Simulation summary

When an O atom (neighbours Zn at 1.91 Å (which has 4 O), Zn at 1.95 Å (3 O), Zn at 2.04 Å (4 O), Zn at 2.07 Å (4 O); 2.75 Å from the defect) at an O vacancy with one H 2.2 Å away (charge -1; as H on metal; the missing O was bonded to 2 Ga and 2 Zn; the metals nearest to the vacant site are Ga at 1.4 Å, Ga at 1.6 Å, Zn at 2.1 Å, Zn at 2.6 Å and Zn at 2.7 Å) in amorphous Ga-Zn oxide (Ga:Zn = 1:1) is calculated with HSE06 on r2SCAN geometries (remark: such values missed their lab check; a learned potential made the glass; metals trap two of the electrons), the electric quadrupole coupling constant C_Q of the O-17 nucleus is 2.39 MHz and the quadrupolar asymmetry is 0.74.
We ran HSE06 ΔSCF on r2SCAN geometries on Ge incorporated on the Al sublattice paired with Sc incorporated on the Al sublattice in aluminium nitride (charge -1, atom: Ge with 3 N at 1.99 Å, part of the defect) (remark: such values missed their lab check) and found that its ΔE_B(Ge 2p) relative to Ge_Al (q = +1) is -2.32 eV.
When F incorporated on the O sublattice paired with Ti incorporated on the Hf sublattice in hafnium(IV) oxide (Pca2_1) (charge +2, spin 1/2, on the O site with 3 Hf at a mean 2.10 Å, about C1 symmetry, nucleus: O with 1 Ti at 2.10 Å, 2 Hf at 2.16 to 2.33 Å and 1 O at 2.23 Å, with the most spin) is calculated with HSE06 (remark: the electron may be partly the host's own), the smallest-magnitude principal value of the ¹⁷O hyperfine tensor is 30.2 MHz, the principal component of A(¹⁷O) with the second-largest magnitude is 31.9 MHz, the ¹⁷O A-tensor eigenvalue of largest magnitude is -249 MHz and the core-polarization contribution to the ¹⁷O isotropic hyperfine coupling constant is 81.2 MHz.
When *MoOCl3 → *MoCl3 + *O on C2H5*-precovered Mo(110), 3.6 C2H5* nm⁻² (surface cell area 1.12 nm²) is calculated with harmonic transition-state theory on RPBE//rev-vdW-DF2 (remark: the layer rearranges into a higher form than its reference, and a lower one may exist; only an estimate, as no saddle converged; may be too fast, as any rise to the separated fragments isn't counted), the log10 of the reactive sticking probability at 300 °C, assuming no blocking by the layer is 0.0.
When a Zn atom (bonded to 4 O; 2.64 Å from the defect) at interstitial H (charge +1; as a hydroxyl; nearest metals Zn at 2.4 Å, Zn at 2.4 Å, Zn at 2.5 Å, Zn at 2.6 Å and In at 2.8 Å) in amorphous In-Zn-O with In:Zn = 1:2 is calculated with LAK on r2SCAN geometries (remark: such values missed their lab check; a learned potential made the glass), the C_Q (e²qQ/h) of ⁶⁷Zn is -6.4 MHz.
When the transition state of the gas-phase ligand exchange Cu(acac)2 + SiH(CH3)3 → CuH(acac) + Si(CH3)3(OC(CH3)(CHC(CH3)(O))) (doublet path; acac: acetylacetonate) is calculated with ωB97X-D3(BJ), the length of the developing silicon–oxygen bond is 2.03 Å and the Mayer bond index for the forming Si-O bond is 0.44.
We ran HSE06 on Mg incorporated on the Si sublattice paired with Sc incorporated on the Si sublattice in 4H-carborundum (P6_3mc) (4H polytype, charge -1, spin 1, on the hexagonal site of Si and the quasi-cubic site of Si, about C1 symmetry, nucleus: C with 2 Si at 1.80 to 1.81 Å, 1 Mg at 2.09 Å and 1 Sc at 2.10 Å, with the most spin) (remark: the ground state is unsure) and found that its ¹³C hyperfine A-tensor eigenvalue closest to zero is -3.51 MHz, its intermediate-magnitude principal value of the ¹³C hyperfine tensor is -4.10 MHz, its principal ¹³C hyperfine coupling constant of largest magnitude is 78.7 MHz and its part of the ¹³C hyperfine constant a_iso due to core-electron spin polarization is -32.1 MHz.
When the etch step (*N)2(*NH)SiF + FNO(g) → (*N)2SiF2 + *NH(NO) (FNO breaking the Si-N back bond (to *NH)) on β-Si3N4(0001) with 6.0 F and 6.0 NH per nm² (1.50 nm² cell) is calculated with HSE06-D3(BJ)//r2SCAN+rVV10 (remark: not checked against measurements), the adsorption energy ΔE_ads of the unreacted species (more negative = more strongly bound) is -0.25 eV and the E_rxn (product minus isolated reactants) is 0.76 eV.
We ran PW6B95-D3(BJ)//ωB97X-D3(BJ) on the gas-phase protolysis Pt(MeCp)(CH3)3 + CH3CH2OH → Pt(CH3CH2O)(MeCp)(CH3)2 + CH4 (remark: the same calculation in ωB97M-V missed its lab check on activation energies) and found that its enthalpy of activation at 298 K (singlet pathway, from separated reactants) is 175.7 kJ mol⁻¹.
We ran r2SCAN on an O atom (bonded to 3 Ga; 2.80 Å from the defect) at an O vacancy holding two H (charge +2; as one H on metal and a hydroxyl; the missing O was bonded to 3 Ga; nearest metals Ga at 1.8 Å, Ga at 2.0 Å, Ga at 2.2 Å, Ga at 3.1 Å and Zn at 3.6 Å) in amorphous Ga-Zn-O with Ga:Zn = 5:1 (remark: such values missed their lab check; a learned potential made the glass) and found that its electric quadrupole coupling constant C_Q of the O-17 nucleus is 5.45 MHz and its quadrupolar asymmetry is 0.35.
When C at an interstitial site in rhenium (P6_3/mmc) (most stable position, C coordination: 6 Re) is calculated with r2SCAN, the C vibrational energy ħω (lowest of three modes, frozen host lattice) is 88 meV, the intermediate ħω of the three localized C modes in a rigid host lattice is 89 meV and the vibrational quantum hν of C in a rigid host (stiffest of three modes) is 89 meV.
When an adlayer of acac on Al/Cu-terminated η2-CuAl(001) (axes b < c < a) (1.23 nm² cell, acac: acetylacetonate) is calculated with optB88-vdW//rev-vdW-DF2 (remark: not checked against measurements), the integral formation energy per adsorbate at 0.8 nm⁻² coverage, vs. CH4(g), H2O(g) and H2(g) is 2.60 eV, the integral formation energy per adsorbate at 1.6 nm⁻² coverage, vs. CH4(g), H2O(g) and H2(g) is 2.58 eV, the integral formation energy per adsorbate at 2.4 nm⁻² coverage, vs. CH4(g), H2O(g) and H2(g) is 2.56 eV, the integral formation energy per adsorbate at 3.2 nm⁻² coverage, vs. CH4(g), H2O(g) and H2(g) is 2.71 eV and the integral formation energy per adsorbate at 4.1 nm⁻² coverage, vs. CH4(g), H2O(g) and H2(g) is 3.08 eV.
When the [Ni(NH3)6]3+ cation in aqueous media (octahedral structure, 2S + 1 = 2) is calculated with ωB97M-V/SMD//B3LYP-D4 with no outer waters, the ε_HOMO is -10.070 eV, the E_LUMO (possibly a diffuse state) is -1.993 eV, the implicit-solvent free energy of solvation is -1832.7 kJ mol⁻¹ and the magnitude of the dipole moment with the center of mass as origin is 0.11 D.
We ran B3LYP-D4/C-PCM on the wet-etch step in which aqueous OH⁻ breaks the Si-Ge bond of the SiGe cluster model Si(GeH3)(OH)2-GeH3 (no further explicit solvent waters, etchant at 1 M, associative pathway) (remark: this method missed its lab check; with so few waters the barrier may be far off; ωB97M-V's barriers for Ge and SiGe are far above those from measured etch rates) and found that its ΔG at 25 °C from the lower to the upper of the two points defining the ωB97M-V barrier is 68.0 kJ mol⁻¹.
When the reaction Hf-O + NH3 → Hf-NH2 + H-O of one molecule with one Hf-O bond in amorphous phase of La2Hf2O7 (at one 1.99 Å bond picked for a low product, with the attacked Hf bonded to 5 O, and the leaving O to 2 Hf and 2 La at angles of 95°, 124° and 127° to the bond) is calculated with PBE0-D3(BJ) on r2SCAN+rVV10 geometries (remark: a learned potential made the glass; the attacked bond doesn't fully break), the calculated product-state energy gap of the cell at the Gamma point is 5.96 eV.
We ran r2SCAN+rVV10 on the reaction PH3(g) + Cl* → PH2* + HCl(g) (exchange with a surface group; the molecule's H atom bonds to the surface group's Cl atom, and the rest of the molecule stays on the surface) at a surface Ga atom on otherwise clean GaP(001)-2×4 with mixed dimers (a neighbouring P bears H, 2.36 nm² cell) and found that its zero-point vibrational energy (ZPVE) correction to the barrier from the adsorbed state is -0.08 eV, its change in zero-point energy from the separated reactants to the transition state is -0.02 eV, its zero-point vibrational energy (ZPVE) correction to the adsorption energy prior to reaction is 0.07 eV and its ΔZPVE from isolated reactants to isolated products is -0.03 eV.
When the reaction Zr(CH3)* → Zr* + CH3* on Al-terminated D023-ZrAl3(110) is calculated with harmonic transition-state theory on optB88-vdW//rev-vdW-DF2 (remark: the same calculation in rev-vdW-DF2 missed its lab check on barriers; the saddle has no imaginary mode on a rigid slab), the log10(k_f/s⁻¹) at 200 °C is 1.2, the log10(k_f/s⁻¹) at 300 °C is 2.9, the log10(k_f/s⁻¹) at 400 °C is 4.0 and the base-10 logarithm of the per-site reverse rate constant in s⁻¹ at 300 °C and unit coverages is 7.4.
We ran RPBE on r2SCAN geometries on Be migration by the interstitial mechanism in WN (Pm-3m) (remark: not checked against measurements) and found that its E_m (3D) is 5.65 eV and its solution energy at the highest saddle point, relative to bulk Be is 4.91 eV.
When C on O's site with added H near the interface of amorphous HfO2 on amorphous InGa3Zn2O8 (6.8 Å into the amorphous InGa3Zn2O8 from interface 2) is calculated with HISS (remark: one site in one model; a metastable level in HSE06; includes a wider rearrangement of the stack; an unsure charge correction; the same calculation in HSE06 missed its lab check), the trap energy E_T − E_V for the +4/+3 transition, with respect to the a-InGa3Zn2O8 valence band is 2.23 eV.
When an ordered monolayer of the thiol C11H22S (R-SH → RS* + ½ H2, R = undec-10-enyl) on unmodified cobalt (0001) (molecules packed at 3.81 per nm², 1 to a cell) is calculated with rev-vdW-DF2, the number of gauche defects in the chains is 0 per cell, the mean number of surface anchoring bonds is 3 per molecule and the avg. bond length, adsorbate S to substrate Co is 2.22 Å.
We ran B3LYP-D4/C-PCM on the second transition state in the aqueous cleavage of the Si-O bond of Si(NH2)2(OH)-OSiH3 (a cluster model of silicon oxynitride) by HF with H3PO4 (3 further explicit waters, etchant at 1 mol/L, its parts already together, associative path; at this point: H transfer) and found that its Si(central)–O(leaving) bond length is 1.653 Å and its imaginary frequency (absolute value) is 474 cm-1.
We ran PBEsol on the band of the O-H stretch of weakly hydrogen-bonded OH bonded to Ge (one mode per cell) at the reacting site after the step O-H* + HfCl4 → O-HfCl3* + HCl on Ge(100)-(2×1) with coadsorbed OH and H (one pair per dimer, all OH along one edge of the dimer row) (cell area 1.3 nm²) (remark: the product may have lower forms) and found that its mean length of the bonds involved in the stretch is 0.988 Å.
When an ordered monolayer of the carboxylic acid C7HF5O2 (R-COOH → RCOO* + ½ H2, R = pentafluorophenyl) on bare Pt(111) is calculated with r2SCAN+rVV10 on rev-vdW-DF2 geometries (remark: not checked against measurements; a small difference, which magnifies errors), the reaction energy per additional molecule as coverage goes from 3.00 to 3.75 nm⁻² (negative if favourable) is -1.5 eV and the reaction energy per additional molecule as coverage goes from 3.75 to 4.28 nm⁻² (negative if favourable) is -1.7 eV.
We ran PBEsol on HSE06 geometries on Ag incorporated on the Al sublattice in alpha-aluminum(III) oxide (charge -1, spin 1/2, about C1 symmetry, nucleus: Ag with 6 O at 2.02 to 2.31 Å, part of the defect and with the most spin) and found that its integrated spin magnetization in the atom's Voronoi volume is 0.460 electrons.
When an ordered monolayer of the carboxylic acid C13H10O2 (R-COOH → RCOO* + ½ H2, R = biphenyl-4-yl) on unmodified gold (111) is calculated with r2SCAN+rVV10 on rev-vdW-DF2 geometries (remark: not checked against measurements; without the herringbone reconstruction; a small difference, which magnifies errors), the reaction energy per additional molecule as coverage goes from 3.43 to 3.92 nm⁻² (negative if favourable) is -0.3 eV and the reaction energy per additional molecule as coverage goes from 3.92 to 4.58 nm⁻² (negative if favourable) is -1.4 eV.
When the band of the bend of H bonded to Si and Sn (the higher in wavenumber of 2 such; one mode per cell) at the reacting site after the step SnH4(g) → SnH3* + H* (at neighbouring atoms of two dimers in one row (bare Si and bare Ge)) on bare Si(001)-2×1 (cell area 2.4 nm²) is calculated with r2SCAN+rVV10 (remark: not checked against measurements; the product may have lower forms), the out-of-plane IR intensity per cell is 0.5 km/mol.
When Zr incorporated on the La sublattice paired with an O-site vacancy in hexagonal lanthanum sesquioxide (P-3m1) (most stable geometry for each charge state) is calculated with HSE06 (remark: the supercell may bias an open shell's anisotropy; a charge isn't stable at this strain; not checked against measurements), the strain-induced shift in formation energy under +2% in-plane biaxial strain on (001), q = +2, E_F = E_VBM is 414 meV.
We ran DD-PBE0 on HSE06 geometries on La incorporated on the Zr sublattice paired with La incorporated on the Zr sublattice in zircon (ZrSiO4) (charge +2, spin 2, about C2 symmetry, nucleus: Zr with 8 O at 2.05 to 2.30 Å, 2.11 Å from the atom with the most spin, mean of 2 alike) (remark: the defect's images may have set the spin's place; the isotropic part lacks core polarization) and found that its axial hyperfine parameter b of ⁹¹Zr (defined by A∥ = a + 2b) is 0.13 MHz.
When CH3C(ads) on Ir(100) (surface cell area 1.19 nm²) is calculated with rev-vdW-DF2 (remark: the surface itself rearranges; a forced packing, past saturation), the surface work function at 13.4 adsorbates/nm² is 2.89 eV and the average Bader charge per adsorbate at a coverage of 13.4 nm⁻² is -0.30 e.
When the wet-etch step in which aqueous F⁻ breaks the W-N bond of WO2(OH)-NHWO2OH (a surface cluster model of surface-oxidized tungsten nitride) (3 additional explicit water molecules, 1 M etchant, pathway in which the metal first binds the incoming group) is calculated with r2SCAN-D4/SMD//B3LYP-D4 (remark: this method missed its lab check; the metal has fewer neighbors than in many solids, so may react far more easily than its film; the metal may hold too few waters; ωB97M-V's barriers on metals are below measured ones; forms with a further bridge, which can be much lower, were left out), the effective activation Gibbs energy at 25 °C (maximum rise above the lowest preceding minimum, reactants included) is 21.4 kJ mol⁻¹ and the log10 of the Eyring rate constant per bond (s⁻¹) at 25 °C and 1 M etchant is 9.0.
When an In atom (bonded to 5 O; to 6 O without the defect; 2.06 Å from the defect) at an O vacancy (charge +2; the missing O was bonded to 4 In; nearest metals In at 2.1 Å, In at 2.3 Å, In at 2.5 Å, In at 2.6 Å and In at 3.3 Å) in amorphous In-Zn-O with In:Zn = 2:1 is calculated with r2SCAN (remark: such values missed their lab check, which had only other elements; a learned potential made the glass), the C_Q(¹¹⁵In) is 165 MHz and the quadrupolar asymmetry is 0.72.
When a Zn atom (bonded to 5 O; 3.45 Å from the defect) at interstitial H (charge -1; as H on metal; nearest metals Ga at 1.5 Å, Ga at 2.6 Å, Ga at 2.8 Å, Ga at 3.4 Å and Zn at 3.4 Å) in amorphous multicomponent oxide with In, Ga and Zn cations in a mole ratio of 1:2:1 is calculated with r2SCAN (remark: not checked against measurements; a learned potential made the glass; usually not the lowest form at this charge; includes a lasting rearrangement of the glass; without the cell's charged background, about 0.2 eV higher per unit of positive charge; with the core hole its sign may differ), the initial-state chemical shift of the Zn 1s binding energy from its mean in the defect-free film is -0.15 eV and the initial-state Zn 1s core-level shift (CLS) from the same atom's binding energy in the pristine structure is -0.37 eV.